{"formula": "MgSn3S2Se2", "sg": "R3m", "xc": "PBEsol", "E_f [eV atom⁻¹]": -0.6}
{"formula": "Cd2GeS4", "sg": "I-4", "xc": "r2SCAN", "E_f [eV atom⁻¹]": -0.6}
{"formula": "MgZn2S2Te", "sg": "Imm2", "xc": "PBEsol+D3", "remark": "doubtful: it includes the strain energy of another functional's geometry", "E_f [eV atom⁻¹]": -0.8}
{"formula": "BeCdZn2Te4", "sg": "R3m", "xc": "r2SCAN+D3(BJ)-ATM", "remark": "doubtful: it includes the strain energy of another functional's geometry", "E_f [eV atom⁻¹]": -0.5}
{"formula": "BeMgSn2As4", "sg": "I-42m", "xc": "HSE06", "E_f [eV atom⁻¹]": -0.3}
{"formula": "ZrTiN2", "sg": "R-3m", "xc": "OFR2", "E_f [eV atom⁻¹]": -1.9}
{"formula": "Sr2PtRh3", "sg": "R-3m", "xc": "r2SCAN+SOC", "E_f [eV atom⁻¹]": -0.5}
{"formula": "GaAl2AsSb2", "sg": "P3m1", "xc": "LDA", "remark": "doubtful: it includes the strain energy of another functional's geometry", "E_f [eV atom⁻¹]": -0.2}
{"formula": "Sr4OSe3", "sg": "Pmmm", "xc": "PBEsol", "E_f [eV atom⁻¹]": -2.1}
{"formula": "LaTeF", "sg": "P-6m2", "xc": "PET-MAD-S 1.6 (machine-learned potential)", "E_f [eV atom⁻¹]": -3.1}
{"formula": "Zn3CdAs4P4", "sg": "P1", "xc": "HSE06", "E_f [eV atom⁻¹]": -0.2}
{"formula": "Nb4AuSiC2", "sg": "P-6m2", "xc": "optB88-vdW", "remark": "doubtful: it includes the strain energy of another functional's geometry", "E_f [eV atom⁻¹]": -0.5}
{"formula": "Sc4NbTe4", "sg": "C2/m", "xc": "r2SCAN", "E_f [eV atom⁻¹]": -1.0}
{"formula": "BePb3STe3", "sg": "R3m", "xc": "PET-OMat-S (machine-learned potential)", "E_f [eV atom⁻¹]": -0.3}
{"formula": "Nb2W2RuC5", "sg": "P3m1", "xc": "r2SCAN", "E_f [eV atom⁻¹]": -0.1}
{"formula": "Hf2TeSe5", "sg": "Pm", "xc": "HSE06+D3(BJ)", "E_f [eV atom⁻¹]": -1.1}
{"formula": "HgIn4As4Te", "sg": "R3m", "xc": "r2SCAN+D3(BJ)-ATM", "remark": "doubtful: it includes the strain energy of another functional's geometry", "E_f [eV atom⁻¹]": -0.3}
{"formula": "PdCuPO", "sg": "P4/nmm", "xc": "HSE06", "E_f [eV atom⁻¹]": -0.2}
{"formula": "HgCd3SeTe3", "sg": "P3m1", "xc": "PBEsol+D3(BJ)", "E_f [eV atom⁻¹]": -0.3}
{"formula": "Ba2AuP", "sg": "R-3m", "xc": "PBEsol", "E_f [eV atom⁻¹]": -0.8}
{"formula": "AlB4N5", "sg": "I-4m2", "xc": "TPSS", "E_f [eV atom⁻¹]": -1.1}
{"formula": "SnGeAs2Se2", "sg": "Pnna", "xc": "PET-OMat-S+D3(BJ) (machine-learned potential)", "E_f [eV atom⁻¹]": -0.1}
{"formula": "InGa2AlSb4", "sg": "C2/m", "xc": "SCAN+rVV10", "E_f [eV atom⁻¹]": 0.1}
{"formula": "BaSnSeO6", "sg": "P312", "xc": "SevenNet-0+D3(BJ) (machine-learned potential)", "E_f [eV atom⁻¹]": -1.7}
{"formula": "AlIn3Ga2As2P4", "sg": "C2", "xc": "SCAN", "remark": "doubtful: it includes the strain energy of another functional's geometry", "E_f [eV atom⁻¹]": -0.4}
{"formula": "LaAg2Si2", "sg": "I4/mmm", "xc": "LDA", "E_f [eV atom⁻¹]": -0.5}
{"formula": "ZrNiSi", "sg": "P4/nmm", "xc": "r2SCAN", "E_f [eV atom⁻¹]": -0.9}
{"formula": "SrCu2S2", "sg": "P-3m1", "xc": "PET-OMAD-S (machine-learned potential)", "E_f [eV atom⁻¹]": -1.0}
{"formula": "Sc4InAl", "sg": "P-6m2", "xc": "PET-MAD-S 1.6 (machine-learned potential)", "E_f [eV atom⁻¹]": -0.4}
{"formula": "Ta3Si", "sg": "I4/mmm", "xc": "PBEsol", "E_f [eV atom⁻¹]": -0.1, "experimental value": "Ta3Si (P42/n): formation enthalpy -154 kJ/mol (298 K)"}
{"formula": "Zr4CO3", "sg": "P2/m", "xc": "HSE06", "E_f [eV atom⁻¹]": -2.2}
{"formula": "BeMg3S2Se2", "sg": "R3m", "xc": "PET-OMAD-S (machine-learned potential)", "E_f [eV atom⁻¹]": -1.2}